Simulation summary

EuSiN2 (P21/c) by r2SCAN -> density 6.41 g/cc, energy above the lowest-energy combination of other phases 7 meV per atom, energy of cohesion 5.49 eV/atom
CoScO3 perovskite by r2SCAN -> density 5.47 g/cc, energy above the lowest-energy combination of other phases 31 meV per atom, energy of cohesion 6.02 eV/atom
W2Au (Cmme) by r2SCAN -> density 19.09 g/cc, energy above the lowest-energy combination of other phases 180 meV per atom, energy of cohesion 6.27 eV/atom, density of states at the Fermi energy 0.46 per eV per atom
BaHgTe2 (Pa-3) by r2SCAN+rVV10 -> density 6.28 g/cc, energy above the lowest-energy combination of other phases 46 meV per atom, energy of cohesion 3.09 eV/atom
Cd31CmSbTe23S8 (Cm) by r2SCAN+rVV10 -> density 5.70 g/cc, energy of cohesion 2.61 eV/atom
GeSi2N4 (Pm) by r2SCAN -> density 3.97 g/cc, energy of cohesion 5.49 eV/atom
Ta2Ir2GaAs (I-42d) by r2SCAN -> density 13.76 g/cc, energy above the lowest-energy combination of other phases -33 meV per atom, energy of cohesion 6.66 eV/atom
W9Si18N36F (P-6m2) by r2SCAN -> density 6.43 g/cc, energy above the lowest-energy combination of other phases 33 meV per atom, energy of cohesion 6.25 eV/atom, density of states at the Fermi energy 0.04 per eV per atom